Calculated properties

tetragonal Ba<sub>2</sub>Ir<sub>4</sub>Sn<sub>3</sub>Sb (space group P-4m2)
functional: DFT-r2SCAN
ρλ figure of merit along the worst transport axis: 103 ×10⁻¹⁶ Ω m²

orthorhombic Nb<sub>2</sub>W<sub>3</sub>Mo (space group Cmmm)
functional: DFT-r2SCAN
width of the hyperbolic frequency range: 0.00 eV
interband ε<sub>2</sub> averaged over 800–2500 nm: 30